GaLa<sub>3</sub>Se<sub>6</sub> (Cmc2<sub>1</sub>, No. 36) was studied in r2SCAN meta-GGA, where its calculated E<sub>P</sub> at the smallest direct gap equals 0.04 eV.

Within r2SCAN meta-GGA, zinc diazide (C2, No. 5) is found to have a calculated E<sub>P</sub> at the smallest direct gap of 0.04 eV.

vanadium(II) oxide (Pmmn, No. 59) (gap: HSE06, wavelength: 589, thickness: 500) was studied in r2SCAN+U, where its calculated E<sub>P</sub> at the smallest direct gap equals 0.00 eV.

Within r2SCAN+U, V<sub>3</sub>Mg<sub>2</sub>O<sub>8</sub> (P6<sub>3</sub>mc, No. 186) is found to have a calculated E<sub>P</sub> at the smallest direct gap of 0.02 eV, a calculated absorption onset relative to the band gap of 0.02 eV, an optical birefringence at 589 nm of 0.109 and an index of refraction at 589 nm of 2.31.

Ca4TiSn3Si4O20 (P-1) (gap: HSE06, wavelength: 589, thickness: 500) was studied in r2SCAN meta-GGA, where its calculated E<sub>P</sub> at the smallest direct gap equals 0.00 eV.

Within r2SCAN meta-GGA, GaYN<sub>2</sub> (Pna2<sub>1</sub>, No. 33) is found to have a calculated E<sub>P</sub> at the smallest direct gap of 0.00 eV.

Within r2SCAN+U, Mo<sub>5</sub>VCu<sub>6</sub>AgO<sub>24</sub> (P1, No. 1) is found to have a calculated E<sub>P</sub> at the smallest direct gap of 0.02 eV, a calculated absorption onset relative to the band gap of 0.01 eV, an optical birefringence at 589 nm of 0.103 and an index of refraction at 589 nm of 2.43.

As<sub>4</sub>Se<sub>3</sub>S<sub>3</sub> (Pmc2<sub>1</sub>, No. 26) was studied in r2SCAN meta-GGA, where its calculated E<sub>P</sub> at the smallest direct gap equals 0.62 eV.

Within r2SCAN+U+rVV10, MoNaCs<sub>2</sub>Br<sub>6</sub> (Fm-3m, No. 225) is found to have a calculated E<sub>P</sub> at the smallest direct gap of 0.00 eV and a calculated absorption onset relative to the band gap of 0.63 eV.

HfRb<sub>2</sub>O<sub>3</sub> (Cmcm, No. 63) (gap: HSE06, wavelength: 589, thickness: 500) was studied in r2SCAN meta-GGA, where its calculated E<sub>P</sub> at the smallest direct gap equals 0.01 eV.

chalcopyrite copper aluminum telluride (gap: HSE06, wavelength: 1550, thickness: 500) was studied in r2SCAN meta-GGA, where its calculated E<sub>P</sub> at the smallest direct gap equals 0.00 eV.

Ga<sub>2</sub>MgSiN<sub>4</sub> (Pmn2<sub>1</sub>, No. 31) was studied in r2SCAN meta-GGA, where its calculated E<sub>P</sub> at the smallest direct gap equals 3.85 eV.

Within r2SCAN meta-GGA, InAsSe (Pnma, No. 62) is found to have a calculated E<sub>P</sub> at the smallest direct gap of 1.55 eV.

Within r2SCAN meta-GGA, MoLuO<sub>4</sub> (C2/c, No. 15) is found to have a calculated E<sub>P</sub> at the smallest direct gap of 0.00 eV.

SnCa<sub>6</sub>O<sub>8</sub> (Fm-3m, No. 225) was studied in r2SCAN meta-GGA, where its calculated E<sub>P</sub> at the smallest direct gap equals 3.88 eV.

diindium triselenide (P-3m1, No. 164) was studied in r2SCAN meta-GGA, where its calculated E<sub>P</sub> at the smallest direct gap equals 0.46 eV.

zinc blende cadmium(II) telluride was studied in r2SCAN meta-GGA, where its calculated E<sub>P</sub> at the smallest direct gap equals 12.11 eV.

Within r2SCAN+rVV10, α-Zn2V2O7 (C2/c) (gap: HSE06, wavelength: 589, thickness: 500) is found to have a calculated E<sub>P</sub> at the smallest direct gap of 0.32 eV.

Tl2CdGeTe4 (I-42m) (gap: HSE06, wavelength: 589, thickness: 500) was studied in r2SCAN meta-GGA, where its calculated E<sub>P</sub> at the smallest direct gap equals 0.00 eV.

Within r2SCAN meta-GGA, monoclinic AgIn$_2$AsTe$_2$ (Cc, monoclinic) is found to have a calculated E<sub>P</sub> at the smallest direct gap of 3.01 eV.

Within r2SCAN+U, Sr3Mo2O7 (C2/c) is found to have a calculated E<sub>P</sub> at the smallest direct gap of 0.00 eV, a calculated absorption onset relative to the band gap of 0.38 eV, an optical birefringence at 589 nm of 2.386 and an index of refraction at 589 nm of 1.80.

Within r2SCAN meta-GGA, β-lithium gallium oxide (gap: G0W0, wavelength: 589, thickness: 500) is found to have a calculated E<sub>P</sub> at the smallest direct gap of 2.56 eV.

Dy2SiO5 (C2/c) (gap: HSE06, wavelength: 589, thickness: 500) was studied in r2SCAN meta-GGA (remark: 4f levels left out), where its calculated E<sub>P</sub> at the smallest direct gap equals 0.70 eV.

Within r2SCAN meta-GGA, chalcopyrite copper gallium selenide (I-42d, No. 122) is found to have a calculated E<sub>P</sub> at the smallest direct gap of 2.17 eV.